Computed values

[r²SCAN] WN(1 1 0) slab (#221), outermost layer a half layer of W2N2, subsurface WN: workfunction = 3.87 eV [measured: WN (phase not stated): work function = 5 eV]
[r2SCAN+rVV10] Ti2Te3(1 0 0) slab (#11), outermost layer Te, subsurface Ti: workfunction = 4.72 eV